Simulation summary

HSE06 on r2SCAN geometries run on amorphous Al2O3 with one added Ni atom, q = +3, midgap Fermi level, mean over the most stable site in each supercell (remark: not checked against measurements; a learned potential made the glass; charge or spin leaves the guest in some cells; the glass settled further in some cells) finished: insertion energy relative to an isolated Ni atom = -0.29 eV
r2SCAN run on NV (P-6m2), vanadium-site cobalt (Co_V), chemical potentials bounded by the elemental phases or spontaneous vacancy formation, competing compounds not considered (remark: not checked against measurements) finished: defect formation energy of dissolved Co, V-rich chemical potentials, bulk Co reference = 3.53 eV, defect formation energy of dissolved Co, N-rich chemical potentials, bulk Co reference = 0.83 eV
r2SCAN run on Si2Ta (P6222), silicon-site ruthenium (RuSi), chemical potentials bounded by the elemental phases or spontaneous vacancy formation, competing compounds not considered (remark: not checked against measurements) finished: defect formation energy of dissolved Ru, Ta-rich chemical potentials, bulk Ru reference = 0.81 eV, defect formation energy of dissolved Ru, Si-rich chemical potentials, bulk Ru reference = 1.50 eV
RPBE on r2SCAN geometries run on amorphous Ta2N with one added Re atom, starting positions at the largest voids, after relaxation, mean over sites (remark: not checked against measurements; a learned potential made the glass) finished: insertion energy relative to bulk Re = 0.64 eV
DD-PBE0 on r2SCAN geometries run on an extra Ga atom in borosilicate glass with four B to 15 Si, charge +1, Fermi level at mid-gap, mean over cells' lowest sites (remark: not checked against measurements; the glass is a bond-switching model) finished: insertion energy relative to an isolated Ga atom = -2.27 eV
PBE0-D3(BJ) on r2SCAN+rVV10 geometries run on amorphous HfSiO4, one H2O molecule, at one cell's lowest site, centred 2.52 Å from the nearest atom of the undisturbed glass, closest contact H to O 2.16 Å (remark: not checked against measurements; a learned potential made the glass; for the intact gas, which may also react with the glass) finished: incorporation energy E_inc (free-gas reference, negative means bound) = -1.26 eV
r2SCAN on r2SCAN+rVV10 geometries run on hydrogenated amorphous silicon carbonitride (SiCN:H) with 21% H (modelled as Si46N32C26H28), one Xe atom, at one cell's lowest site, centred 2.35 Å from the nearest atom of the undisturbed glass, closest contact Xe to H 2.47 Å (remark: not checked against measurements; the glass is a bond-switching model; bonds of the glass change; counted from a lower form of the glass) finished: incorporation energy E_inc (free-gas reference, negative means bound) = 0.23 eV
r2SCAN on r2SCAN+rVV10 geometries run on amorphous SiOCN with 11% H (modelled as Si40O40N18C10H14), one Cl2 molecule, at one cell's lowest site, centred 3.14 Å from the nearest atom of the undisturbed glass, closest contact Cl to H 2.40 Å (remark: not checked against measurements; the glass is a bond-switching model; for the intact gas, which may also react with the glass) finished: incorporation energy E_inc (free-gas reference, negative means bound) = -0.37 eV